When Re_{Ta} in ferroelectric lithium tantalate (No. 161) is calculated with DD-RSH-CAM (remark: this charge state isn't settled), the d_min(Re–O), q = +2 is 1.77 Å, the off-center distance of the Re dopant, charge state +2 is 0.03 Å, the d_min(Re–O), q = +1 is 1.77 Å, the off-center distance of the Re dopant, charge state +1 is 0.04 Å, the d_min(Re–O), q = 0 is 1.87 Å and the off-center distance of the Re dopant, charge state 0 is 0.06 Å.

We ran DFT (r2SCAN) on Re_{Te} in α-tellurium dioxide (No. 92) (remark: this charge state isn't settled) and found that its d_min(Re–O), q = 0 is 1.89 Å, its off-center distance of the Re dopant, charge state 0 is 0.20 Å, its d_min(Re–O), q = -1 is 1.74 Å, its off-center distance of the Re dopant, charge state -1 is 0.47 Å, its d_min(Re–O), q = -2 is 1.74 Å and its off-center distance of the Re dopant, charge state -2 is 0.43 Å.

We ran hybrid DFT (HSE06) on Re_{Hf} in m-hafnium oxide and found that its d_min(Re–O), q = -4 is 2.02 Å and its off-center distance of the Re dopant, charge state -4 is 0.55 Å.

When Re_{Al} in rhombohedral lanthanum aluminate (No. 167) is calculated with DD-RSH-CAM, the d_min(Re–O), q = -2 is 2.12 Å and the off-center distance of the Re dopant, charge state -2 is 0.01 Å.

We ran DD-RSH-CAM on Re_{Ce} in fluorite ceria (remark: this charge state isn't settled) and found that its d_min(Re–O), q = +3 is 1.73 Å, its off-center distance of the Re dopant, charge state +3 is 0.05 Å, its d_min(Re–O), q = +2 is 1.80 Å, its off-center distance of the Re dopant, charge state +2 is 0.21 Å, its d_min(Re–O), q = +1 is 1.87 Å and its off-center distance of the Re dopant, charge state +1 is 0.16 Å.

When Re_{Al} in yttrium aluminum garnet (YAG) (on the 16a site with 6 O neighbours at a mean 1.92 Å) is calculated with DFT (r2SCAN), the d_min(Re–O), q = -2 is 2.12 Å and the off-center distance of the Re dopant, charge state -2 is 0.35 Å.

We ran DFT (r2SCAN) on Re_{Pb} in orthorhombic lead zirconate (on the 4h site with 8 O neighbours at a mean 2.73 Å) and found that its d_min(Re–O), q = +5 is 1.72 Å, its off-center distance of the Re dopant, charge state +5 is 0.55 Å, its d_min(Re–O), q = +4 is 1.71 Å, its off-center distance of the Re dopant, charge state +4 is 0.54 Å, its d_min(Re–O), q = +3 is 1.93 Å and its off-center distance of the Re dopant, charge state +3 is 0.79 Å.